Simulation summary

| crystal | symmetry | case | method | remark | result |
|---|---|---|---|---|---|
| tetragonal rutile SnO₂ | - | Zn_Sn center, ground-state configuration in each charge state | HSEsol | not checked against measurements | ΔV_rel (q = -2, EF = EV) 2.3 Å^3; relaxation volume in charge state -2 with the Fermi level at the conduction band minimum -14.8 Å^3; strain derivative of the defect formation energy, dE_f/dε, for biaxial tension in the (001) plane, q = -2, EF at the VBM -58 meV/%; strain derivative of the defect formation energy under uniaxial tension along [100], charge state -2, Fermi level at the VBM -12 meV/% |
| Si | - | N_Si-Fᵢ, ground-state configuration in each charge state | r2SCAN meta-GGA | - | Ω_rel at q = 0 -9.3 Å^3; minimum dE_f/dε over defect orientations for biaxial tensile strain in the (001) plane, charge state 0 60 meV/%; maximum dE_f/dε over defect orientations for biaxial tensile strain in the (001) plane, charge state 0 94 meV/%; strain derivative of the defect formation energy for uniaxial stress along [110] (tensile strain positive), charge state 0, minimum over defect orientations -85 meV/%; dE_f/dε for uniaxial stress ∥ [110] (ε > 0 in tension, q = 0, max. over orientations) 141 meV/% |
| θ-Al₂Cu | I4/mcm, No. 140 | Al_Cu center | DFT (PBEsol) | not checked against measurements | defect relaxation volume 7.8 Å^3; strain derivative of the formation energy under tensile biaxial strain in the (001) plane -60 meV/%; formation energy change per unit tensile strain under [100] uniaxial stress -20 meV/% |
| wurtzite ZnO | P63mc | interstitial Hf, in the lowest form on its migration path | HSE06 hybrid DFT | not checked against measurements | ΔV_rel (q = +4, EF = EV) 30.4 Å^3; relaxation volume in charge state +4 with the Fermi level at the conduction band minimum 40.7 Å^3 |